Simulation summary

According to PBEsol on r²SCAN geometries, Ag-for-Ta substitution in amorphous Ni50Ta50 (mean over sites) (remark: the same calculation in r2SCAN missed its lab check; a learned potential made the glass; only 2 sites gave a value; sites were chosen for an easy hop of the host's atom) has a vacancy-hop activation energy relative to Ta self-diffusion (migration barrier difference minus binding energy) of -0.07 eV.
According to PBEsol on r²SCAN geometries, Si-for-Ta substitution in amorphous Ni50Ta50 (mean over sites) (remark: the same calculation in r2SCAN missed its lab check; a learned potential made the glass; some hops differ from the host atom's; only 2 sites gave a value; sites were chosen for an easy hop of the host's atom) has a vacancy-hop activation energy relative to Ta self-diffusion (migration barrier difference minus binding energy) of 0.52 eV.
At the DFT-r2SCAN level, Au-for-Ta substitution in amorphous Ir45Ta55 (mean over sites) (remark: this method missed its lab check; a learned potential made the glass; only 1 site gave a value; sites were chosen for an easy hop of the host's atom) shows a vacancy-hop activation energy relative to Ta self-diffusion (migration barrier difference minus binding energy) of -0.63 eV.
According to DFT-r2SCAN, Zn-for-Ta substitution in amorphous TaB2 (mean over sites) (remark: not checked against measurements; a learned potential made the glass; only 1 site gave a value; sites were chosen for an easy hop of the host's atom) has a vacancy-hop activation energy relative to Ta self-diffusion (migration barrier difference minus binding energy) of -2.07 eV.
At the DFT-r2SCAN level, Be-for-Ta substitution in amorphous Ir45Ta55 (mean over sites) (remark: this method missed its lab check; a learned potential made the glass; only 2 sites gave a value; sites were chosen for an easy hop of the host's atom) shows a vacancy-hop activation energy relative to Ta self-diffusion (migration barrier difference minus binding energy) of 0.78 eV.